First-principles data

PdNiSi2 (space group Pmm2) by r2SCAN -> electronic density of states near the Fermi level (within about 0.4 eV) 0.275 states/eV per atom
ordered Zr0.25Ti0.75Si (space group Pm), neutral Ti-on-Zr antisite (TiZr), 32-atom simulation cell by LDA -> electronic density of states near the Fermi level (within about 0.4 eV) 0.423 states/eV per atom